Computed values

[rev-vdW-DF2] α-cristobalite SiO2(101) surface with 4.9 single silanol groups per nm², band of the Si-O stretch of OH bonded to Si (the higher in wavenumber of 2 such; one mode per cell) at the reacting site after the step O-Ru(C5H5)(CO)2* + H2O → O-Ru(OH)(CO)2* + CpH (earlier: RuCpEt(CO)2 binds at O-H and loses Et as C2H6), lateral cell size 1.6 nm² (remark: the product may have lower forms): mean length of the bonds involved in the stretch = 1.625 angstrom
[r2SCAN+rVV10] clean, 2×1-reconstructed (001) face of silicon, band of the antisymmetric Si-Cl stretch of Cl bonded to Si (2 modes per cell) at the reacting site after the step SiHCl3(g) → SiCl3* + H* (at the two atoms of one dimer (bare Ge and bare Ge)), lateral cell size 2.4 nm² (remark: the product may have lower forms): mean length of the bonds involved in the stretch = 2.045 angstrom, Cartesian IFC between the bonded atoms in the bond direction = 14.7 eV/Å²
[PBEsol] bare Ru(0001), band of the C-C stretch of CH3 bonded to C (2 modes per cell) at the reacting site after the step ZnEt* → Zn* + Et* (earlier: ZnEt2 dissociates at its bond to Et), 1.0 nm² cell (remark: the product may have lower forms): mean length of the bonds involved in the stretch = 1.534 angstrom
[rev-vdW-DF2] β-Si3N4(10-10) with NH2 and NH coverages of 4.5 and 4.5 nm⁻², band of the C-H stretch of CH3 bonded to N (the higher in wavenumber of 2 such; one mode per cell) at the reacting site after the step N-H* + Hf(NMe2)4 → N-Hf(NMe2)3* + HNMe2, lateral cell size 1.3 nm² (remark: the product may have lower forms): mean length of the bonds involved in the stretch = 1.102 angstrom
[PBEsol] hydroxylated monoclinic HfO2(001) slab carrying 7.6 bridging OH groups per square nanometer, band of the O-H stretch of hydrogen-bonded OH bonded to two Hf (the 3rd highest in wavenumber of 3 such; one mode per cell) at the reacting site before the step O-H* + (O)2HfCl2* → (O)3HfCl* + HCl (earlier: HfCl4 binds at O-H and loses Cl as HCl, then the grafted group loses Cl as HCl to another O-H; one surface proton had also moved), lateral cell size 1.1 nm²: mean length of the bonds involved in the stretch = 1.034 angstrom